Formula	Symmetry	Case	Theory	Remark	Result
RbKBa6	P-6m2	-	r2SCAN+D4	doubtful: it includes the strain energy of another functional's geometry	formation energy 0.13 eV/atom
Hf₄N₃	I4/mmm	-	DFT-PBE	-	density of states within about 0.4 eV of the Fermi level 0.446 states/eV per atom
MgSnAs₂	-	(11-20)-oriented film, ≈9-Å-thick layer with the outermost As substituted by Bi, indices in the ordered crystal's lattice basis	DFT-PBE	-	ionization potential 4.68 eV
ordered In₀.₄Ga₀.₄Al₀.₂P	Cm	(010) face, t_film = 4.0 Å	DFT-PBEsol	-	ionization potential 5.59 eV